When the reaction Ru(cymene)(chd) → Ru(cymene)* + chd* (Ru(cymene)(chd) = (1,3-cyclohexadiene)(p-cymene)ruthenium) on bare Mo(110) (1.12 nm² cell) is calculated with r²SCAN+rVV10 (remark: not checked against measurements), the energy of the adsorbed products relative to the separated reactants, with surface annealing is -4.62 eV.
When WOCl4 adsorbed on a full inhibitor layer of butanethiol (bound by BuSH → C4H9S* + ½ H2; 5.6 per nm²), less one molecule per cell, on clean (100)-oriented TiN surface (A = 1.78 nm², P = 10 Pa) is calculated with transition-state theory on rev-vdW-DF2//r²SCAN+rVV10 (remark: not checked against measurements; it binds more strongly between the inhibitors; rates may be too high at low temperature; the adsorbed precursor is ionized, so this holds only at about one per cell; the reference layer relaxed to a lower form; with estimated vibrations), the log10(equilibrium coverage) of the molecularly adsorbed species at 400 °C, as a fraction of sites and with reactions neglected is -7.7.
We ran transition-state theory on r²SCAN+rVV10 on MoO2Cl2 adsorbed on Si(100)-(2×1):H with one H per dimer atom (A = 1.18 nm² per cell) (remark: not checked against measurements; a lower, reacted state exists) and found that its log10 of the rate constant for non-dissociative desorption in s⁻¹ at 150 °C is 12.6.
When the reaction SiMe2(NMe2)2 → SiMe2(NMe2)* + NMe2* (SiMe2(NMe2)2 = bis(dimethylamino)dimethylsilane) on wurtzite CoO(0001) with 5.7 bridging OH per nm² (a model of cobalt's native oxide) (1.40 nm² cell, gas at 10 Pa) is calculated with transition-state theory on r²SCAN+rVV10 (remark: this method missed its lab check on sticking probabilities; includes a rearrangement of the surface), the activation energy of the reaction from the adsorbed state, from the local Arrhenius slope at 250 °C is 0.83 eV, the log10 of the pre-exponential factor for the reaction from the adsorbed state in s⁻¹ at 250 °C is 14.8, the log10 of the surface reaction rate constant relative to the adsorbed state, k in s⁻¹, T = 250 °C is 6.9 and the lg(r_f / s⁻¹) per site, reverse reaction excluded, T = 250 °C is -1.1.
When the reaction [C8H17O3P]* + HfCl4 → Cl* + [C8H17O3P]HfCl3* at a full inhibitor layer of octylphosphonic acid (bound by OctPO3H2 + OH* → PC8H17O3* + H* + H2O; 5.0 per nm²) on amorphous HfO2 surface bearing 6.7 OH groups per nm² (A = 1.19 nm² per cell) is calculated with r²SCAN+rVV10 (remark: not checked against measurements; one patch of a glass that a learned potential made; the reference layer relaxed to a lower form), the reaction energy with the products still adsorbed, referenced to the separated reactants is 0.51 eV.
We ran transition-state theory on ωB97M-V//r²SCAN+rVV10 on the reaction O-H* + MoO2Cl2 → O-MoO2Cl* + HCl at a full inhibitor layer of pinacolborane (bound by HBpin + H* → BC6H12O2* + H2; 2.7 per nm²), less one molecule per cell, on amorphous Al2O3 surface bearing 7.2 OH groups per nm² (A = 1.11 nm², P = 10 Pa) (remark: not checked against measurements; one patch of a glass that a learned potential made; other bonds change too; the slab has a lower form; with estimated vibrations) and found that its log10(k_−1/s⁻¹) for the reverse step at 400 °C is 4.9, its E_a for desorption of the gaseous product (Arrhenius, 400 °C) is 0.71 eV and its log10(k_des/s⁻¹) of the gaseous product at 400 °C is 10.8.
We ran r²SCAN+rVV10 on the reaction Cl* + MoO2Cl2 → MoO2Cl3* (bound by one of its O in the place of that Cl) on Cu(100) + ½ ML Cl (4-fold hollow, c(2×2)) (A = 1.01 nm² per cell) (remark: the saddle may be that of another motion) and found that its Bader charge of the reacting Cl atom at the transition state is -0.53 e, its Bader charge of the reacting Mo atom at the transition state is 2.47 e and its Bader charge of the reacting O atom at the transition state is -1.05 e.
We ran r²SCAN+rVV10 on the reaction SiMe2(NMe2)2 → SiMe2(NMe2)* + NMe2* (SiMe2(NMe2)2 = bis(dimethylamino)dimethylsilane) on clean c-TaN(100), distorted (A = 1.54 nm² per cell) (remark: a structure isn't fully relaxed; the ideal slab's distortion is peculiar to this cell) and found that its Si–N separation at the saddle point for the bond that breaks is 2.62 angstrom, its TS imaginary frequency (lower bound) is 61 cm-1 and its zero-point energy difference between the transition state and the separated reactants is 0.06 eV.
We ran r²SCAN+rVV10 on the reaction O-H* + Mn(EtCp)2 → O-Mn(EtCp)* + EtCpH (Mn(EtCp)2 = bis(ethylcyclopentadienyl)manganese) on amorphous SiO2 surface bearing 4.1 OH groups per nm² (A = 1.45 nm² per cell) (remark: one patch of a glass that a learned potential made; the slab has a lower form) and found that its d_Mn-O (new bond, product state) is 1.90 angstrom.
When the reaction Hf(MeCp)2Me2 → Hf(MeCp)Me2* + MeCp* (Hf(MeCp)2Me2 = dimethylbis(methylcyclopentadienyl)hafnium) at a full inhibitor layer of butanethiol (bound by BuSH → C4H9S* + ½ H2; 5.7 per nm²), less one molecule per cell, on clean (0001) facet of Ru (A = 1.57 nm², P = 10 Pa) is calculated with transition-state theory on rev-vdW-DF2//r²SCAN+rVV10 (remark: not checked against measurements; from a constrained structure, not a true saddle; the final products' energy is unknown; with estimated vibrations), the log10 of the net turnover frequency in s⁻¹ at 150 °C, neglecting competing reactions is -62.8, the log10 of the net turnover frequency in s⁻¹ at 250 °C, neglecting competing reactions is -51.3 and the log10 of the net turnover frequency in s⁻¹ at 350 °C, neglecting competing reactions is -43.5.
When (cyclopentadienyl)tris(dimethylamido)hafnium adsorbed on amorphous InGaZnO4 surface bearing 6.9 OH groups per nm² (A = 1.16 nm² per cell) is calculated with transition-state theory on rev-vdW-DF2//r²SCAN+rVV10 (remark: not checked against measurements; one patch of a glass that a learned potential made; the slab has a lower form), the activation energy for molecular desorption from the Arrhenius equation at 250 °C is 2.02 eV, the log10 of the rate constant for non-dissociative desorption in s⁻¹ at 150 °C is -1.2, the log10 of the rate constant for non-dissociative desorption in s⁻¹ at 250 °C is 3.4, the log10 of the rate constant for non-dissociative desorption in s⁻¹ at 350 °C is 6.5 and the log10 of the rate constant for non-dissociative desorption in s⁻¹ at 450 °C is 8.7.
We ran transition-state theory on r²SCAN+rVV10 on the reaction [C6H5N]H* + Ta(NtBu)(NMe2)3 → [C6H5N]Ta(NtBu)(NMe2)2* + HNMe2 (Ta(NtBu)(NMe2)3 = (tert-butylimido)tris(dimethylamido)tantalum) at a full inhibitor layer of aniline (bound by aniline → C6H6N* + ½ H2; 2.7 per nm²), less one molecule per cell, on bare W(110) (1.48 nm² cell, gas at 10 Pa) (remark: not checked against measurements; from a constrained structure, not a true saddle; its electronic state is in doubt; with estimated vibrations) and found that its log10 of the pre-exponential factor for the reaction from the adsorbed state in s⁻¹ at 250 °C is 9.1 and its log10 of the surface reaction rate constant relative to the adsorbed state, k in s⁻¹, T = 250 °C is 3.2.